Calculated properties

r2SCAN shifted to the HSE06 gap gives Ru$_{3}$SrBa$_{4}$O$_{12}$ (#186) a refractive index perpendicular to the c axis at 589 nm of 2.91 and a n (E ∥ c, λ = 589 nm) of 3.35.